Compound & Theory & Remark & ΔE$_{rxn}$ (electronic) [eV] & Reaction Gibbs energy at 200 °C with all gaseous species at partial pressures of 1 bar [eV] & Reaction Gibbs energy at 300 °C with all gaseous species at partial pressures of 1 bar [eV] & Reaction Gibbs energy at 400 °C with all gaseous species at partial pressures of 1 bar [eV] \\
\hline
reaction Mo((CH3)3CN)2(N(CH3)2)2(g) + 6 AlH3(N(CH3)3)(g) → Mo(s) + 6 AlH2(N(CH3)2)(g) + 4 N(CH3)3(g) + 3 C2H6(g) & RPBE//rev-vdW-DF2 & this method missed its lab check, putting depositions too far uphill & -1.48 & -6.02 & -6.94 & -7.86 \\